CuPt-ordered InP0.5As0.5 / LDA (remark: doubtful: it includes the strain energy of another functional's geometry) / formation enthalpy -0.20 eV/atom